a-InGaZnO4 (cooling rate 270 K/ps), O atom (bonded to 1 In and 2 Ga; 2.68 Å from the defect) at an O vacancy holding one H (charge -1; as H on metal; the missing O was bonded to 2 In and 1 Zn; nearest metals In at 1.9 Å, In at 2.0 Å, In at 2.6 Å, Ga at 3.2 Å and Ga at 3.3 Å) | HSE06 on r2SCAN geometries (remark: such values missed their lab check; a learned potential made the glass; metals trap two of the electrons, and in HSE06 such forms are almost never as stable as charge +1; includes a lasting rearrangement of the glass) | quadrupole coupling C_Q of ¹⁷O: 5.20 MHz
amorphous mixed oxide of indium, gallium and zinc in the atomic proportions 2:2:1, O atom (of a hydroxyl; neighbours Ga at 1.91 Å (which has 5 O), Zn at 2.08 Å (5 O); H at 0.971 Å; 0.97 Å from the defect) at interstitial H (charge +1; as a hydroxyl; nearest metals Ga at 2.4 Å, Zn at 2.5 Å, Ga at 2.5 Å, Ga at 2.8 Å and In at 2.9 Å) | r2SCAN (remark: such values missed their lab check; a learned potential made the glass; includes a lasting rearrangement of the glass) | quadrupole coupling C_Q of ¹⁷O: -5.89 MHz | field-gradient asymmetry η: 0.73
amorphous ternary oxide containing indium and zinc in a mole ratio of 1 to 1, O atom (bonded to 2 In and 2 Zn; 2.57 Å from the defect) at an O vacancy holding one H (charge -1; as H on metal; the missing O was bonded to 1 In and 3 Zn; nearest metals Zn at 1.8 Å, Zn at 2.1 Å, In at 2.2 Å, Zn at 2.4 Å and Zn at 3.3 Å) | HSE06 on r2SCAN geometries (remark: such values missed their lab check; a learned potential made the glass; it may ionize in a larger cell; metals trap two of the electrons, and in HSE06 such forms are almost never as stable as charge +1) | quadrupole coupling C_Q of ¹⁷O: 1.85 MHz
amorphous In-Ga-Zn oxide (In:Ga:Zn = 4:2:3), O atom (bonded to 2 In and 2 Zn; to 3 In and 1 Zn without the defect; 1.95 Å from the defect) at an O vacancy (charge +2; the missing O was bonded to 2 In and 1 Zn; nearest metals Zn at 2.0 Å, In at 2.4 Å, In at 2.6 Å, In at 3.1 Å and Zn at 3.1 Å) | LAK on r2SCAN geometries (remark: such values missed their lab check; a learned potential made the glass) | quadrupole coupling C_Q of ¹⁷O: 2.02 MHz
amorphous mixed oxide of indium, gallium and zinc in the atomic proportions 2:1:1, O atom (bonded to 3 In and 1 Zn at 1.96 to 2.42 Å), defect-free, quenched sample 6 | r2SCAN (remark: such values missed their lab check; a learned potential made the glass) | quadrupole coupling C_Q of ¹⁷O: 3.23 MHz | field-gradient asymmetry η: 0.70
amorphous In-Ga-Zn oxide (In:Ga:Zn = 1:4:1), O atom (of a hydroxyl; neighbours Ga at 1.86 Å (which has 4 O), In at 2.11 Å (5 O); H at 0.994 Å; 0.99 Å from the defect) at interstitial H (charge -1; as a hydroxyl; nearest metals Ga at 2.4 Å, In at 2.4 Å, Ga at 2.6 Å, Ga at 2.7 Å and Ga at 3.3 Å) | HSE06 on r2SCAN geometries (remark: such values missed their lab check; a learned potential made the glass; metals trap two of the electrons, and in HSE06 such forms are almost never as stable as charge +1; includes a lasting rearrangement of the glass) | quadrupole coupling C_Q of ¹⁷O: 5.97 MHz | field-gradient asymmetry η: 0.51
amorphous mixed oxide of indium, gallium and zinc in the atomic proportions 1:3:2, O atom (bonded to 2 In and 1 Ga; 2.79 Å from the defect) at an O vacancy holding two H (charge +2; as one H on metal and a hydroxyl; the missing O was bonded to 1 In, 1 Ga and 2 Zn; nearest metals Ga at 1.7 Å, Zn at 2.1 Å, Zn at 2.3 Å, In at 2.8 Å and Ga at 3.5 Å) | HSE06 on r2SCAN geometries (remark: such values missed their lab check; a learned potential made the glass) | quadrupole coupling C_Q of ¹⁷O: 5.65 MHz
amorphous mixed oxide of indium, gallium and zinc in the atomic proportions 1:1:2, O atom (bonded to 2 Ga and 1 Zn at 1.79 to 2.11 Å), defect-free, quenched sample 6 | LAK on r2SCAN geometries (remark: such values missed their lab check; a learned potential made the glass) | quadrupole coupling C_Q of ¹⁷O: -5.83 MHz